Computed values

Mn2O3(OH) (space group P2_1)
functional: r2SCAN+U
mass per unit volume: 4.75 g cm⁻³
formation energy ΔEcp relative to the most competing phases: 44 meV per atom
N(EF): 0.14 per eV per atom

Pa2CoSb4 (protactinium cobalt antimonide) (space group P-4m2)
functional: r2SCAN+rVV10
mass per unit volume: 10.04 g cm⁻³
E_coh: 4.88 eV atom⁻¹
N(EF): 0.324 per eV per atom

Li7N2Br (space group P-6m2)
functional: r2SCAN+rVV10
mass per unit volume: 2.09 g cm⁻³
E_coh: 2.96 eV atom⁻¹

SrCdSiS4 (space group I-4)
functional: r2SCAN+rVV10
mass per unit volume: 3.61 g cm⁻³
formation energy ΔEcp relative to the most competing phases: 15 meV per atom
E_coh: 4.22 eV atom⁻¹
observed: SrCdSiS4 (orthorhombic): density 3.559 g/cm³ (single crystal, calculated from X-ray cell)

NaGdCl4 (sodium gadolinium chloride) (space group P-1)
functional: r²SCAN
mass per unit volume: 3.47 g cm⁻³
formation energy ΔEcp relative to the most competing phases: -5 meV per atom
E_coh: 4.15 eV atom⁻¹

Li2Mn2AlP3 (lithium manganese aluminum phosphide) (space group Imm2)
functional: r2SCAN+rVV10
mass per unit volume: 2.94 g cm⁻³
formation energy ΔEcp relative to the most competing phases: 125 meV per atom
E_coh: 3.69 eV atom⁻¹

Cs3Cd2F7 (cesium cadmium fluoride) (space group P4/mmm)
functional: r2SCAN+rVV10
mass per unit volume: 5.41 g cm⁻³
formation energy ΔEcp relative to the most competing phases: 0 meV per atom
E_coh: 3.74 eV atom⁻¹

Sc2CuAl3 (space group Cmcm)
functional: r²SCAN
mass per unit volume: 3.81 g cm⁻³
formation energy ΔEcp relative to the most competing phases: -2 meV per atom
E_coh: 4.30 eV atom⁻¹
N(EF): 0.64 per eV per atom

Ca2Zn3Ga intermetallic (space group P6_3/mmc)
functional: DFT-LDA
mass per unit volume: 5.28 g cm⁻³
N(EF): 0.34 per eV per atom

In3BrCl2 (space group Cmcm)
functional: rev-vdW-DF2
mass per unit volume: 4.54 g cm⁻³

ClF3 (chlorine trifluoride) (space group C2/m)
functional: r2SCAN+rVV10
mass per unit volume: 2.74 g cm⁻³
formation energy ΔEcp relative to the most competing phases: 5 meV per atom
E_coh: 1.72 eV atom⁻¹
observed: ClF3 (solid, Pnma): density 2.53 g/cm³ (153 K)

Ca2MnNi6 intermetallic (space group Imm2)
functional: r²SCAN
mass per unit volume: 6.40 g cm⁻³
E_coh: 4.04 eV atom⁻¹
N(EF): 0.611 per eV per atom